Computed values

Task: estimate the HSE06 result for a lanthanum–calcium defect pair (La_Al–Ca_Al) in α-aluminium oxide (space group R3̄c) (charge 0, spin 1/2, about C1 symmetry, nucleus: La with 10 O at 2.14 to 2.99 Å, part of the defect, 4.09 Å from the atom with the most spin) (remark: the isotropic part lacks core polarization).
Answer: isotropic ¹³⁹La hyperfine coupling a 59.0 MHz and axial ¹³⁹La hyperfine coupling b (A∥ = a + 2b) 55.3 MHz

Q: What does HSE06 give for an arsenic-for-bismuth substitution (As_Bi) in α-bismuth triselenide?
A: The distance from the As atom to its nearest neighbour, Se (charge 0) is 2.47 Å and the displacement of the As atom from the lattice site (charge 0) is 0.11 Å.

Q: What does r2SCAN on r2SCAN+rVV10 geometries give for an unsupported (100) nanosheet of 8 cation layers taken from cubic rock-salt GaN (Fm-3m) (2×2 in-plane cell, uptake of 2 HF per face per 36 Å²) (remark: not checked against measurements)?
A: The energy of the crystal that it was cut from relative to the bulk wurtzite (P63mc) phase is 929.5 meV per cation.

Task: estimate the r2SCAN result for a rhenium-for-aluminum substitution (Re_Al) in B3 aluminium arsenide.
Answer: Bader charge of the Re atom (defect charge +2) 0.60 e, Bader charge of the Re atom (defect charge +1) 0.53 e, Bader charge of the Re atom (defect charge 0) 0.43 e and Bader charge of the Re atom (defect charge -1) 0.32 e

Task: estimate the r2SCAN+rVV10 result for 4H-SiC(000-1), with one H on each top C atom, after replacing 12.2 H per nm² by I (0.98 nm² cell) (remark: a rebuilt layer, which a real surface needn't reach; from a provisional projection; on the hexagonally stacked one of this polytype's two terraces).
Answer: mean I-Si ICOHP (added I bonded to 1 Si) -5.73 eV and mean I-Si bond order ICOBI (added I bonded to 1 Si) 0.95

Task: estimate the DD-PBE0 result for V_O defect in amorphous InGaZnO₄ with a low density of 5.24 g/cm³ (EF − E_CBM = 0, Δμ = 0 with respect to ½O₂) (remark: a learned potential made the glass; not checked against measurements).
Answer: standard deviation over samples of the formation energy at the most stable site (charge +2) 0.29 eV

Q: What does PBEsol on r2SCAN geometries give for interstitially incorporated Ga in amorphous Ni₆₀Nb₄₀ (largest-void insertion with ionic relaxation, mean of the per-site values) (remark: not checked against measurements; a learned potential made the glass)?
A: The solution energy (against bulk Ga) is -0.08 eV and the solution energy at the easiest hop's saddle (against bulk Ga) is 1.11 eV.

Task: estimate the HSE06 on r2SCAN geometries result for an O atom (bonded to 1 Ga and 2 Zn; 3.78 Å from the defect) at interstitial H (charge +1; as a hydroxyl; nearest metals Zn at 2.4 Å, Ga at 2.5 Å, Ga at 2.8 Å, Ga at 2.8 Å and Ga at 2.9 Å) in a-GaZnO (Ga:Zn = 2:1) (remark: such values missed their lab check; a learned potential made the glass; includes a lasting rearrangement of the glass; the sign means little, as η is near 1).
Answer: quadrupole coupling C_Q of ¹⁷O 4.02 MHz

Q: What does r2SCAN on r2SCAN+rVV10 geometries give for an N atom (bonded to 2 C and Zr, and to Si of the surface; one of 2 alike) of intact adsorbed Zr(NMe2)4 on dried a-SiO₂ with strained, exposed Si atoms and 1.4 free OH groups per nm² (surface concentration Γ = 0.69 nm⁻²) (remark: one small patch, and a learned potential made the glass; the surface is metastable, as it has a lower form)?
A: The Bader charge of N (ground state) is -1.46 e, the Bader charge of N (with the core hole, counting its charge) is -1.29 e, the adsorbate's gain of Bader electrons with the core hole (which overstates the charge transfer) is 0.17 and the range of the initial-state N 1s shifts over the like atoms (highest less lowest) is 0.11 eV.

Q: What does r2SCAN give for an NbOI2-type monolayer of TaOBrI (Br above, I below) (relaxed from a polar start) (remark: not checked against measurements; it has no polar well)?
A: The lattice constant along the metal-oxygen chain axis is 3.859 Å, the lattice constant along the halogen-bridged axis is 7.247 Å, the thickness between its outer atomic planes is 4.42 Å, the metal dimerization (long minus short metal-metal distance across the halogen bridges) is 1.204 Å and the electrostatic potential step (vacuum above minus below) is -0.614 V.

Task: estimate the LAK with a full core hole on r2SCAN geometries result for an O atom (neighbours Ga at 1.81 Å (which has 4 O), Ga at 1.89 Å (5 O), Ga at 1.94 Å (5 O)) in amorphous Ga₂O₃ (pristine, quenched model 5, 1 eV broadening, energies calibrated against the measured ZnO peak) (remark: not checked against measurements; a learned potential made the glass).
Answer: peak cross-section of the O K-edge absorption (1st of 4 peaks) 0.88 Mb, peak cross-section of the O K-edge absorption (2nd of 4 peaks) 0.79 Mb, peak cross-section of the O K-edge absorption (3rd of 4 peaks) 0.68 Mb and peak cross-section of the O K-edge absorption (4th of 4 peaks) 0.45 Mb

Q: What does HSE06 on r2SCAN geometries give for an O atom (bonded to 1 In and 2 Ga; 3.49 Å from the defect) at an O vacancy holding one H (charge -1; as H on metal; the missing O was bonded to 1 In and 2 Ga; nearest metals Ga at 1.6 Å, In at 1.7 Å, Ga at 2.1 Å, Ga at 3.2 Å and Ga at 3.8 Å) in a-InGaO (In:Ga = 1:2) (remark: such values missed their lab check; a learned potential made the glass; metals trap two of the electrons, and in HSE06 such forms are almost never as stable as charge +1)?
A: The quadrupole coupling C_Q of ¹⁷O is 5.47 MHz.

Task: estimate the HSE06 result for a ruthenium interstitial (Ruᵢ) in ordered Mg₀.₇₅Cd₀.₂₅Te (space group P4̄3m) (alloy with ordered site occupancies).
Answer: distance from the Ru atom to its nearest neighbour, Te (charge +2) 2.92 Å, distance from the Ru atom to its nearest neighbour, Mg (charge 0) 2.76 Å and distance from the Ru atom to its nearest neighbour, Te (charge -1) 2.69 Å

Task: estimate the r2SCAN result for a Zn atom (bonded to 4 O; 3.59 Å from the defect) at interstitial H (charge -1; as a hydroxyl; nearest metals Ga at 2.4 Å, Zn at 2.4 Å, Zn at 2.8 Å, Zn at 3.0 Å and Zn at 3.1 Å) in a-GaZnO (Ga:Zn = 1:5) (remark: such values missed their lab check; a learned potential made the glass; metals trap two of the electrons, and in HSE06 such forms are almost never as stable as charge +1; includes a lasting rearrangement of the glass).
Answer: quadrupole coupling C_Q of ⁶⁷Zn 21.6 MHz and field-gradient asymmetry η 0.47

Q: What does transition-state theory on HSE06-D3(BJ)//r2SCAN+rVV10 with a CCSD(T) cluster correction give for the etch step (*Si)(*SiH)2Si(OCH3) + HCl(g) → (*Si)(*SiH)SiCl(OCH3) + *SiH2 (HCl breaking the Si-Si chain bond) on hydrogen-terminated silicon (110) with one Si-H bond per top-layer atom (lateral cell size: 1.25 nm²) (remark: r2SCAN+rVV10 missed its lab check on barriers)?
A: The log10 of the rate of crossing the barrier in s⁻¹ (from the gas at 1 Torr, per free site, 25 °C) is -24.9, the log10 of the rate of crossing the barrier in s⁻¹ (from the gas at 1 Torr, per free site, 250 °C) is -12.9, the log10 of the rate of crossing the barrier in s⁻¹ (from the gas at 1 Torr, per free site, 600 °C) is -6.4 and the log10 of the rate constant of crossing the barrier in s⁻¹ (from the adsorbed state, 25 °C) is -17.7.

Task: estimate the HSE06 result for Ni on Zr's site in monoclinic ZrO2 (space group P21/c) (charge 0, spin 1, about C1 symmetry, nucleus: O with 3 Zr at 2.05 to 2.20 Å, 4.08 Å from the atom with the most spin) (remark: a lower, rearranged state exists).
Answer: isotropic ¹⁷O hyperfine coupling a -4.59 MHz, axial ¹⁷O hyperfine coupling b (A∥ = a + 2b) -3.66 MHz, net spin on the atom (in its Voronoi cell) 0.039 electrons, net s spin on the atom (in its PAW sphere) 0.001 electrons and net p spin on the atom (in its PAW sphere) 0.036 electrons